{"formula": "o-hafnium(IV) oxide", "sg": "Pca21, No. 29", "case": "niobium incorporated on the hafnium sublattice (Nb_{Hf})", "xc": "r2SCAN with HSE06 band edges", "remark": "less sure for a partly filled d or f shell; the host's gap may be too narrow; this method missed its lab check", "(+/0) level relative to the valence band maximum [eV]": 3.90, "donor ionization energy (+/0) [eV]": 2.19, "acceptor ionization energy (0/-) [eV]": 4.33, "(0/-) level's depth below the conduction band minimum [eV]": 1.75, "(-/3-) level relative to the valence band maximum [eV]": 5.38, "(-/3-) level's depth below the conduction band minimum [eV]": 0.70}
{"formula": "model SiOCH: methylated a-SiO2, 2.8 Si-CH3 nm⁻², 1.4 OH nm⁻²", "case": "reaction O-H* + Ru(EtCp)2 → O-Ru(EtCp)* + EtCpH (Ru(EtCp)2 = bis(ethylcyclopentadienyl)ruthenium) at a full inhibitor layer of butylphosphonic acid (bound by BuPO3H2 + OH* → PC4H10O3* + H2O; 0.7 per nm²), in-plane cell area 1.45 nm²", "xc": "r2SCAN+rVV10", "remark": "one patch of a glass that a learned potential made; the slab may have a lower form", "q_B(reacting O, TS) from Bader charge analysis [e]": -1.44, "q_B(reacting H, TS) from Bader charge analysis [e]": 0.42, "q_B(reacting Ru, TS) from Bader charge analysis [e]": 0.81, "q_B(reacting C, TS) from Bader charge analysis [e]": -0.18}
{"formula": "amorphous 2:1:3 indium-gallium-zinc oxide", "case": "Zn atom (bonded to 4 O; to 3 O without the defect; 2.38 Å from the defect) at interstitial H (charge -1; as a hydroxyl; nearest metals Zn at 2.4 Å, Ga at 2.5 Å, In at 2.7 Å, In at 2.7 Å and In at 2.7 Å)", "xc": "HSE06 on r2SCAN geometries", "remark": "such values missed their lab check; a learned potential made the glass; metals trap two of the electrons, and in HSE06 such forms are almost never as stable as charge +1; includes a lasting rearrangement of the glass", "⁶⁷Zn NMR quadrupolar coupling parameter C_Q [MHz]": -13.4}
{"formula": "cadmium monosulfide", "sg": "F-43m, No. 216", "case": "shifted antiphase boundary on (110), translated along the interface relative to the ideal geometry", "xc": "r²SCAN", "excess volume per unit fault area, ΔV/A [Å]": 0.385}
{"formula": "bare W(110) vs. amorphous Si3N4, NH2 and NH densities 4.3 and 4.3 nm⁻²", "case": "initial uptake of MoOF4 after the inhibitor aniline (100 Pa; a layer with a one-molecule gap in each cell wherever it stays), under 10 Pa of precursor", "xc": "transition-state theory on optB88-vdW//r2SCAN+rVV10 (no better than guessing on published processes)", "remark": "r2SCAN+rVV10 missed its lab check on sticking probabilities; first steps on ideal surfaces, not a film's selectivity; one patch of a glass that a learned potential made; the slab has a lower form; this approach missed its lab check on selectivity; uptake on W(110) may be too high", "log10 of the W(110)/Si3N4 uptake rate ratio at 250 °C": 0.0, "log10 of the W(110)/Si3N4 uptake rate ratio at 400 °C": 0.0, "log10 of the W(110)/Si3N4 uptake rate ratio at 550 °C": 0.0}
{"formula": "dissociative electron attachment to gas-phase SbClBr2 yielding SbClBr⁻ + Br", "xc": "B2GP-PLYP-D3(BJ)//ωB97X-D3(BJ)", "remark": "not checked against measurements; a ground state's spin is unsure", "E_th (thermochemical, 0 K) [eV]": 0.88}
{"formula": "dissociative electron attachment to gas-phase MoF3Cl3 yielding MoF2Cl3⁻ + F", "xc": "B2GP-PLYP-D3(BJ)//ωB97X-D3(BJ)", "remark": "not checked against measurements", "E_th (thermochemical, 0 K) [eV]": -0.67}
{"formula": "HI_ads + O_ads -> OH_ads + I_ads on TaSi2(10-12) (Si-terminated)", "xc": "optB88-vdW//rev-vdW-DF2", "remark": "not checked against measurements; the surface itself rearranges", "reaction energy with each species adsorbed separately [eV]": -0.80}
{"formula": "pseudomorphic Ir on monolayer MoS2", "xc": "r2SCAN+rVV10", "remark": "this method missed its lab check on wetting", "energy cost per film atom of growing monolayer 1 from strain-free bulk metal (negative when wetting is favoured) [eV]": 2.99, "energy per atom to add ML 2, referenced to strain-free bulk metal [eV]": 0.79, "energy per atom to add ML 3, referenced to strain-free bulk metal [eV]": 0.70, "change in surface energy on adding the first monolayer, relative to the bulk metal [J/m^2]": 5.49, "cohesive energy per atom of the first monolayer on the substrate, including film–substrate bonding, vs. free atoms (positive = bound) [eV]": 4.59}
{"formula": "isolated neutral Ne–Ir atom pair", "case": "energies in the center-of-mass system, classical scattering by the repulsive branch of the lowest state identified", "xc": "scalar-relativistic LDA", "remark": "not checked against measurements", "transport cross-section σ_tr at E = 100 eV [Å²]": 3.33, "transport cross-section σ_tr at E = 300 eV [Å²]": 2.03, "transport cross-section σ_tr at E = 1000 eV [Å²]": 1.06, "transport cross-section σ_tr at E = 3000 eV [Å²]": 0.531}
{"formula": "NiSi (MnP-type) (011) plane, Si-terminated, no roughness or adsorbates", "case": "termination with the outermost layer 0.78 Å above the (Ni) layer beneath it, primitive surface unit cell", "xc": "r²SCAN", "surface interlayer relaxation Δd_12/d_0 (negative for contraction) [%]": -1.6}
{"formula": "dissociative ionization of gas-phase C2F5CH=CH2 by electron impact to give H⁺ + CF3CF2CHCH + 2e⁻", "case": "parent molecule: 3,3,4,4,4-pentafluoro-1-butene", "xc": "ωB97M-V//ωB97X-D3(BJ)", "E_th (thermochemical, 0 K) [eV]": 18.26}
{"formula": "Σ29 (520)[001] symmetric tilt grain boundary in bcc W", "xc": "PBEsol with spin–orbit coupling + Landauer transport", "remark": "the same calculation in r2SCAN missed its lab check", "specific resistance [fΩ m²]": 1.55, "average electron reflection coefficient [%]": 55.3, "Landauer–Büttiker conductance per unit area [×10¹⁵ S/m²]": 0.3581}
{"formula": "elemental silicon-I", "case": "interstitial boron atom (B_{i}), spin-polarized, total moment 1 μB at charge state 0 and 0 μB at charge state -1", "xc": "r2SCAN + one-dimensional multiphonon theory with HSE06 coupling", "remark": "one charge is never the lowest (negative U); from an extrapolated curve; other routes probably dominate; such values missed their lab check badly, and real capture can be far faster", "direct multiphonon hole capture cross-section at 300 K, charge state -1 [cm²]": 1.2e-16}
{"formula": "Br-transfer step from adsorbed MoOBr to the Mo(111) surface, MoOBr* → MoO* + Br*", "xc": "harmonic transition-state theory on rev-vdW-DF2", "remark": "this method missed its lab check on barriers", "log10 of the rate constant of the forward reaction in s⁻¹ at 200 °C": 9.1, "log10 of the rate constant of the forward reaction in s⁻¹ at 300 °C": 9.8, "log10 of the rate constant of the forward reaction in s⁻¹ at 400 °C": 10.3, "base-10 logarithm of the per-site reverse rate constant in s⁻¹ at 300 °C and unit coverages": 8.7}
{"formula": "H at the coincidence interface of Cu(111) with two sheets of graphene", "case": "one solute atom per 0.66 nm², matched at 12:13 surface cells, rotated by 16.1°, graphene strained by -1.5% and -1.5%", "xc": "r2SCAN+rVV10", "remark": "not checked against measurements; an idealized interface, with no sites tried inside the graphene", "free-surface segregation energy from an interstitial site in bulk Cu (negative if bound) (solute on the graphene fracture surface) [eV]": 1.09}
{"formula": "(111)-oriented polar orthorhombic Hf0.5Zr0.5O2 (space group Pca2_1) between short-circuited (0001)-oriented ruthenium electrodes", "case": "6 cation planes thick, ordered alloy, hcp Ru strained to fit the film, abrupt single-domain model, polarization counted from cubic fluorite, with Nb in place of all the outermost cations and 1/2 O added for each outermost cation at its top interface, polarized toward the top interface", "xc": "PBEsol with a finer k-mesh on r2SCAN+rVV10 geometries", "remark": "the same calculation in HSE06 missed its lab check; the film became distorted at an interface", "n-type Schottky barrier with polarisation pointing away from the interface [eV]": 1.65, "Φ_n (P pointing toward the interface) [eV]": 1.54, "hole Schottky barrier height with polarization pointing away from the interface [eV]": 2.44, "φ_Bp at the interface where P points from the film into the electrode [eV]": 2.55}
{"formula": "polar orthorhombic (Pca21) ZrO2 with Mg on 3.12% of the cation sites and W on 3.12% of the cation sites", "case": "stress-free, one quasi-random Zr30MgWO64 cell", "xc": "r2SCAN+rVV10", "remark": "not checked against measurements", "lattice constant a [Å]": 5.265, "b [Å]": 5.051, "unit-cell parameter c [Å]": 5.076}
{"formula": "polar Pca2₁ phase of Hf0.5Zr0.5O2 with 3.12 cat.% Ca and compensating vacancies on 1.56% of O sites", "case": "biaxially strained (0%) (001) film, single Zr16Hf15CaO63 SQS, coherent polarization reversal by exchange of the polar and nonpolar spacer layers", "xc": "r²SCAN", "remark": "not checked against measurements", "energy of the polarization-reversed state with respect to the starting state, for a fixed dopant arrangement [meV per formula unit]": 16.1, "ferroelectric polarization P_s along c, half of the total reversal 2P_s [μC/cm²]": 47.7}
{"formula": "the reaction AlHCl2* → AlHCl* + Cl* on Al-terminated Al3Ti(110)", "xc": "optB88-vdW//rev-vdW-DF2", "remark": "this method puts whole depositions too far uphill", "reaction energy with each species adsorbed separately [eV]": 0.31}
{"formula": "gas-phase reaction Hf(OMe)4(OMe2) → Hf(OMe)4 + Me2O", "xc": "a collision-limit estimate on ωB97M(2)//PBE0-D3(BJ)", "remark": "not checked against measurements", "log10 of the upper limit to the high-pressure-limit rate constant (s⁻¹) at 200 °C": 11.9, "log10 of the upper limit to the high-pressure-limit rate constant (s⁻¹) at 300 °C": 12.8}
{"formula": "polar Pca2₁ phase of Hf0.5Zr0.5O2 with 6.25 cat.% Gd and compensating vacancies on 1.56% of O sites", "case": "Hf15Zr15Gd2O63 SQS supercell, one configuration, matched to the polar phase's (111) plane at 0% biaxial strain, own lowest-energy orientation", "xc": "r2SCAN+rVV10", "effective coordination number of O": 3.4, "mean bond length at O sites [Å]": 2.141}
{"formula": "gas-phase reaction Ga(NH2)2(NMe2) → Ga(NH2)2 + NMe2", "xc": "r2SCAN-D4//PBE0-D3(BJ)", "remark": "not checked against measurements", "DH_298 (bond dissociation enthalpy) [kJ mol⁻¹]": 285.8}
{"formula": "BaTiO3 (perovskite)", "case": "(001) film clamped to the lattice of SrMoO3, space group Cm, pseudocubic axes a ≤ b, single domain at 0 K and fixed strain", "xc": "r2SCAN+rVV10 with PBEsol's Born charges and ε∞", "remark": "this method missed its lab check; the cell is polar, so this may be a frozen ferroelectric's response", "mean zero-frequency dielectric permittivity ε(0)": 97.7, "static k value in the film thickness direction": 28.0, "zero-frequency relative permittivity along a": 133, "static relative permittivity along the b axis": 133, "c-axis static dielectric constant": 27.9}